First-principles data

Crystal, System, Method, Remark, E_seg relative to the middle of the film (negative means favorable) [eV per Mg]
"slab model of the orthorhombic Pca21 ZrO2 (100) surface (free-standing, 6 cation layers)", "polarization axis c, 1×2 in-plane supercell, no surface passivation, 1 Zr replaced by Mg plus 1 O vacancy per 51 Å², substitution one cation layer below the outermost", one-shot HSE06 on r²SCAN+rVV10 orbitals and geometries, the same calculation in r2SCAN+rVV10 missed its lab check; the doped film is only metastable with the dopants in the middle; includes a rearrangement of a face with the dopants in the middle, -0.795
a free-standing (0001) film of 7 cation layers cut from wurtzite (P63mc) ZnO, "2×2 cell, with 2 × (OH⁻ added on the positive face and H⁺ added on the negative face), doped with 1 Mg for Zn per 36 Å² cell, dopants in the outermost cation layer at the polarization's positive face", one-shot HSE06 on r²SCAN+rVV10 orbitals and geometries, the same calculation in r2SCAN+rVV10 missed its lab check, -0.222